Si dangling bond (backed by three N) near the interface of SiO2 on Si3N4, 2.0 Å into the amorphous Si3N4 from interface 1, total charge 0, reaction: Si-H → bare Si + H on a nearby anion / r2SCAN + harmonic transition-state theory (remark: one path at one site in one model; only H's modes are counted; no tunnelling; not checked against measurements) / ratio of forward rate constants for H and D, k$_f$(H)/k$_f$(D), at 125 °C: 2.0 / ratio of forward rate constants for H and D, k$_f$(H)/k$_f$(D), at 400 °C: 1.7
bare TiN(100), ordered monolayer of the carboxylic acid C7H6O2 (R-COOH → RCOO* + ½ H2, R = phenyl), 3.2 molecules per nm², 2 per cell / BEEF-vdW on rev-vdW-DF2 geometries (remark: this kind of calculation missed its lab check; such changes were mostly too negative) / work function difference (coated minus uncoated): 0.00 eV
bare Ru(0001), C atom (in CH3Ga; bonded to 3 H and Ga) of reacted GaMe3 (split into CH3Ga (on Ru) and 2 × CH3 (on Ru)), coverage 0.99 per nm² / r2SCAN ΔSCF on r2SCAN+rVV10 geometries (remark: not checked against measurements; other products may be lower) / C 1s core-level shift relative to C bonded to 3 H and Ga in gas-phase GaMe3, with the work function of the adsorbate-free surface added: -0.84 eV / initial-state part of the C 1s shift (relative to C bonded to 3 H and Ga in gaseous GaMe3, after adding the adsorbate-free surface's work function): 1.30 eV / final-state (screening) part of the C 1s shift (relative to C bonded to 3 H and Ga in gaseous GaMe3, after adding the adsorbate-free surface's work function): -2.14 eV
the gas-phase reaction MoOF4 + Si(OCH3)(OSiH3)3 → MoO(OSi(OSiH3)3)F3 + CH3F, second reactant: a molecular model of a methoxy group; surface modeled: silica / PW6B95-D3(BJ)//ωB97X-D3(BJ) (remark: not checked against measurements; the new group bends back onto the metal, which a surface may not allow) / heat of reaction ΔH at 298 K: -24.3 kJ mol⁻¹